| Crystal | Space group | Case | Functional | Remark | Result | lab value |
|---|---|---|---|---|---|---|
| Mg₂KAlTe₄ | I4̄2m, no. 121 | - | HSE06 hybrid DFT | - | theoretical direct band gap 2.563 eV | - |
| TiCuAl2 | P4/mmm | - | r2SCAN meta-GGA | - | compression modulus 130 GPa | - |
| SeO3 | R-3c | - | PET-MAD-S 1.6 (machine-learned potential) | - | c44 208.5 GPa; ν_H 0.118; polycrystalline longitudinal sound velocity 7.910 km s⁻¹; isotropic aggregate V_S 5.203 km s⁻¹; Debye temperature Θ_D from the average sound velocity 802.6 K | - |
| bcc platinum | - | - | optB88-vdW | doubtful: the cell is unstable against strain in DFT | c11 179.8 GPa; c12 264.5 GPa; c44 142.8 GPa | - |
| UAsTe | P4/nmm | - | r2SCAN meta-GGA | - | isotropic aggregate V_S 2.064 km s⁻¹; Debye temperature Θ_D from the average sound velocity 230.2 K | - |
| Pd₉NiAg₂ | P4/mmm, no. 123 | - | PET-OMat-S (machine-learned potential) | - | shear modulus (VRH average) 44.81 GPa; Hill Young's modulus E_H 122.3 GPa; c11 179.2 GPa; c12 136.9 GPa; c13 136.1 GPa; c33 184.4 GPa | - |
| Mn2RuInN | P4/mmm | - | DFT (PBEsol) | - | magnetization M 0.59 μB per atom | - |
| Ag₂Fe₂TiSe₆ | P3̄1m, no. 162 | - | MACE-MPA-0 (machine-learned potential) | doubtful: it relaxed to a cell whose proportions differ from the given one's by over 8% | c11 65.23 GPa; c12 41.69 GPa; c13 46.61 GPa; c33 54.89 GPa; c44 -2.00 GPa | - |
| Fe₇Ni₅ | Pmm2, no. 25 | - | HSE06 hybrid DFT | - | density of states N(E) averaged over approximately E_F ± 0.4 eV 0.346 states/eV per atom; electron spin polarization in an energy window around E_F -42.99 %; maximum local spin moment 3.138 Bohr magnetons | - |
| C₆H₁₁AuCl₂S₃ | P2₁2₁2₁, no. 19 | ε = +2% along [001], all other strain components zero | BEEF-vdW | - | harmonic average of the effective mass of holes over crystal directions 5.120 m₀ | - |
| MnFePt₂Ni₂ | P2, no. 3 | - | r2SCAN meta-GGA | - | density of states N(E) averaged over approximately E_F ± 0.4 eV 0.971 states/eV per atom; maximum local spin moment 3.602 Bohr magnetons | - |
| cubic indium germanate | - | - | revM06 | - | theoretical band gap E_g 5.28 eV | In2Ge2O7 (C2/m): band gap = 4.43 eV |
| CsCoS₂ | Immm, no. 71 | -2.25% (100) biaxial strain, out-of-plane dimension fixed | DFT (PBEsol) | - | density of states N(E) averaged over approximately E_F ± 0.2 eV 0.682 states/eV per atom; electron spin polarization in an energy window around E_F -28.27 %; maximum local spin moment 0.453 Bohr magnetons; strain energy 4.593 meV/atom; average in-plane stress (tensile positive) -1.231 GPa | - |
| TiNBr | R-3m | -0.75% biaxial strain in the (0001) plane | rev-vdW-DF2 | - | theoretical band gap E_g 0.52 eV | - |
| Sc₅InN₆ | P2/m, no. 10 | - | r2SCAN meta-GGA | - | average electron effective mass 0.32 m₀ | - |
| CsVF₆ (cesium hexafluorovanadate(V)) | F4̄3m, no. 216 | - | optPBE-vdW | - | atomic volume 22.2 Å^3/atom | - |